| Compound | Symmetry | Case | Theory | Remark | Total spin moment m_s of the cell [Bohr magnetons] | Largest atomic spin magnetic moment [Bohr magnetons] |
|---|---|---|---|---|---|---|
| tungstia | P4/nmm | neutral vacancy on the W sublattice, simulation box of 32 atoms | GGA-PBEsol | doubtful: the cell isn't fully relaxed | 4.171 | 1.976 |
| ordered MgSn0.5Si0.5N2 | Pc | neutral vacancy on the N sublattice (site 1 of 4), simulation box of 32 atoms | GGA-PBEsol | - | 1 | 0.056 |
| Na3AuS2 | R-3c | Ni substituting for Au, 1 in 4 | GGA-PBEsol | - | 0.998 | 0.719 |
| Y2InGaAl2N6 | P1 | Ti substituting for Y (site 1 of 2), 16.7% Ti | GGA-PBE | doubtful | 0.481 | 0.223 |
| Mo4SSe7 | P3m1 | neutral Mo vacancy (site 4 of 4), 36-atom cell | LDA | - | 0.031 | 0.008 |
| B20 osmium monosilicide | - | neutral antisite Si on the Os sublattice, simulation box of 32 atoms | RPBE | doubtful: the moment doesn't fit the electron count, so bands are partly filled on this k-mesh | 1.034 | 0.234 |
| zirconium orthogermanate | I4_1/a | substitutional Ga on the Ge site, substituted fraction x = 1/4 | LAK | - | 1 | 0.112 |
| ordered Zr0.5Ti0.5O2 | Pmc2_1 | neutral interstitial Ti, simulation box of 24 atoms | PBE+U | - | 2 | 1.141 |
| cubic strontium difluoride | - | substitutional In on the Sr site, substituted fraction x = 1/8 | GGA-PBE | - | 1 | 0.408 |
| Na3BiO4 | P2/c | neutral vacancy on the Na sublattice (site 3 of 3), simulation box of 32 atoms | GGA-PBEsol | - | 1 | 0.390 |
| ordered Hf0.5Zr0.5O2 | I4_1/a | neutral Li in an interstitial position, simulation box of 24 atoms | LDA | - | 0.962 | 0.152 |
| Li5CuCl6 | P3m1 | neutral vacancy on the Cl sublattice (site 4 of 6), simulation box of 36 atoms | vdW-DF | - | 1 | 0.397 |
| MgAl7P8 | P-4m2 | dopants on mutually distant sites | SCAN | doubtful: the moment doesn't fit the electron count, so bands are partly filled on this k-mesh | 0.889 | 0.049 |
| ScBiAl2O6 | R3 | neutral vacancy on the Bi sublattice, simulation box of 40 atoms | WC | doubtful | 0.164 | 0.007 |
| Li2SrHfGe2 | P-62m | neutral vacancy on the Sr sublattice, simulation box of 36 atoms | r²SCAN | doubtful: the moment doesn't fit the electron count, so bands are partly filled on this k-mesh | 1.06 | 0.261 |
| spinel zinc indate | Fd-3m | neutral F in an interstitial position, simulation box of 28 atoms | GGA-PBEsol | doubtful | 0.345 | 0.063 |